First-principles data

1. hexagonal FeMn5 [P-6m2, No. 187]: PBEsol+SOC density of states within about 0.4 eV of the Fermi level 1.097 states/eV per atom, energy of mixing from Fe and Mn in the P6/mmm structure -21.34 meV/atom